Calculated properties

rev-vdW-DF2 gives Mo₂W₂Ta₃ in P1̄ (remark: doubtful: it includes the strain energy of another functional's geometry) a formation energy of -0.09 eV atom⁻¹.
HSE06 predicts that the (010) surface plane of PdPtTe₂Se₂ in P2₁/c (16.3 Å thick film) has a calculated energy band gap of 0.00 eV.
r2SCAN gives the point defect Ag_Pd in PdNaKSe₂ in Cmc2₁ (1/6 substitution) a lattice parameter a of 3.805 Å, a b lattice parameter of 11.48 Å, a c-axis length of 11.61 Å, a mean dopant–neighbour distance over the 4 closest atoms of 2.623 Å and a change in average atomic volume of 1.112 %.
r2SCAN gives the (010) surface of CuGeO3 in P21/c (10.1 Å film) (remark: doubtful: two programs disagree under PBEsol) a surface energy γ of 1.31 J/m^2.
r2SCAN predicts that the (001) surface of SrNbO3 in Pnma (5.7 Å film) has a surface energy γ of 1.32 J/m^2.
HSE06+D3(BJ) gives the point defect Ti_Al (next to 1 Cl) in Al₂Te₂ClI in Cm (1/12 substitution) a calculated largest spacing between adjacent energy levels near the Fermi level of 2.478 eV, a calculated gap between the highest occupied and lowest unoccupied levels of 2.478 eV, a total magnetization of the cell of 1 μ_B and a highest spin magnetic moment among all atomic sites of 0.922 μ_B.
GAM predicts that Br substituting for S (site 1 of 3) in Ag3AsS4 in Pmn21 (1 in 16) has a total magnetization of the cell of 1 μ_B and a highest spin magnetic moment among all atomic sites of 0.159 μ_B.
HSE06 gives CoFe₅Mn₂ in I4mm a DOS near EF (about ±0.2 eV) of 0.317 states/eV per atom, a spin polarization ratio near the Fermi energy of -53.24 % and a highest spin magnetic moment among all atomic sites of 3.377 μ_B.
r2SCAN+rVV10 predicts that the point defect S_O (4-fold site) in ScRbSe₂O₆ in P6₃mc (1/24 substitution) (remark: doubtful: it includes the strain energy of another functional's geometry) has a substitution energy E_sub of 2.74 eV.
PBEsol predicts that the (001) surface of Ba5Bi2O2 in C2/m (15.5 Å film) has a surface energy γ of 0.45 J/m^2.
EV93 gives inverse Heusler CoFe₂Ge a DOS near EF (about ±0.4 eV) of 0.610 states/eV per atom, a spin polarization ratio near the Fermi energy of -5.79 % and a highest spin magnetic moment among all atomic sites of 2.700 μ_B.
PET-MAD-S 1.6 (machine-learned potential) predicts that the point defect P_As in ordered Sc₅Sb₁.₅As₁.₅ in P6̄2m (1/6 substitution) has a substitution energy E_sub of -0.01 eV.
optB86b-vdW predicts that ordered K₀.₂₅Na₁.₇₅O in P3m1 (remark: doubtful) has a harmonic mean of the directional hole effective masses of 1.185 m₀.
SCAN gives the neutral point defect Ga_P (site 2 of 2) in Al₅GaP₃Sb₃ in Pmm2 (24-atom supercell, referenced to the pure elements) (remark: doubtful: it includes the strain energy of another functional's geometry) an energy of formation of 3.04 eV.
PBEsol predicts that the (100) surface plane of GaNi₂La₂ in Cmmm (7.9 Å thick film) has a DOS near EF (about ±0.2 eV) of 0.886 states/eV per atom.
PET-MAD-S 1.6 (machine-learned potential) predicts that the point defect Zn_Ga (site 1 of 3) in AlGa₃In₄Sb₈ in Pm (1/6 substitution) has a substitution energy E_sub of 0.20 eV.
PBEsol gives the (0001) surface of Ni2Se3 in R-3c (7.8 Å film) an electron work function of 5.10 eV.
rSCAN predicts that a neutral Al vacancy (5-fold site) in SrAgAl6 in P4/mmm (32-atom cell) has a DOS near EF (about ±0.4 eV) of 0.266 states/eV per atom.
PBEsol predicts that SnV₈ in I4/mmm has a bulk modulus B0 of 180 GPa.
r2SCAN gives the (10-11) surface of Ti7Sn4 in R-3m (14.3 Å film) a calculated energy band gap of 0.00 eV.
rev-vdW-DF2 gives a film with its surfaces parallel to the (001) planes of Al₂IrSc (≈14-Å-thick layer, indices in the ordered crystal's lattice basis) an electron work function of 4.17 eV.
mBEEF gives a film with its surfaces parallel to the (100) planes of ordered W₀.₇₅Mo₀.₂₅C (film thickness ca. 7 Å, Miller–Bravais indices {11-20} in the hexagonal parent, Nb substitution at the outermost Mo positions) (remark: doubtful) a DOS near EF (about ±0.2 eV) of 0.420 states/eV per atom.
EAM (force field) predicts that CuAg₇ in P4/mmm has a volume of 16.4 A^3/atom.
HSE06 gives the neutral point defect Al_Zn in Al₃ZnTi₂ in P6₃/mmc (36-atom simulation cell) a DOS near EF (about ±0.4 eV) of 0.437 states/eV per atom.